Computed values

clean Ir(111) surface, C atom (in CH3N; bonded to 3 H and N) of the adsorbed product of the step NMe2* → NMe* + CH3* (earlier: NMe2 is adsorbed alone), surface coverage 0.98 nm⁻²; r2SCAN+rVV10 (remark: the product may have lower forms); bond distance R(C–H): 1.09 Å; bond distance R(C–N): 1.45 Å; vertical position with respect to the top non-H surface atom prior to adsorption: 2.8 Å